First-principles data

formula	case	theory	remark	In 1s binding energy shift in the initial-state approximation, relative to the In mean in the pristine film [eV]	initial-state contribution to the In 1s binding energy shift, referenced to the same atom with no defect present [eV]
low-density a-InGaZnO4 model with ρ = 5.24 g·cm⁻³	In atom (bonded to 4 O; 3.03 Å from the defect) at an O vacancy holding two H (charge +2; as one H on metal and a hydroxyl; the missing O was bonded to 1 In, 1 Ga and 1 Zn; nearest metals Ga at 1.6 Å, Zn at 2.0 Å, Zn at 3.0 Å, In at 3.0 Å and In at 3.6 Å)	DFT-r2SCAN	not checked against measurements; a learned potential made the glass; without the cell's charged background, about 0.2 eV higher per unit of positive charge; with the core hole its sign may differ	0.83	0.75
amorphous In-Ga-Zn oxide (In:Ga:Zn = 10:1:1)	In atom (bonded to 6 O; 3.87 Å from the defect) at an O vacancy holding two H (charge +2; as one H on metal and a hydroxyl; the missing O was bonded to 3 In and 1 Zn; nearest metals In at 1.9 Å, In at 2.3 Å, Zn at 2.6 Å, In at 2.8 Å and In at 3.4 Å)	DFT-r2SCAN	not checked against measurements; a learned potential made the glass; without the cell's charged background, about 0.2 eV higher per unit of positive charge; with the core hole its sign may differ	0.26	0.17
a-InGaZnO (In:Ga:Zn = 2:1:1)	In atom (bonded to 5 O; 3.22 Å from the defect) at interstitial H (charge -1; as H on metal; nearest metals Zn at 1.6 Å, In at 1.8 Å, In at 3.2 Å, In at 3.4 Å and Ga at 3.5 Å)	DFT-r2SCAN	not checked against measurements; a learned potential made the glass; usually not the lowest form at this charge; includes a lasting rearrangement of the glass; without the cell's charged background, about 0.2 eV higher per unit of positive charge; with the core hole its sign may differ	0.63	0.09
amorphous oxide of In and Zn in the atomic ratio 2:1	In atom (bonded to 5 O; 3.75 Å from the defect) at interstitial H (charge -1; as H on metal; nearest metals In at 1.9 Å, In at 2.1 Å, In at 3.6 Å, In at 3.7 Å and In at 3.8 Å)	DFT-r2SCAN	not checked against measurements; a learned potential made the glass; usually not the lowest form at this charge; without the cell's charged background, about 0.2 eV higher per unit of positive charge; with the core hole its sign may differ	-0.31	0.06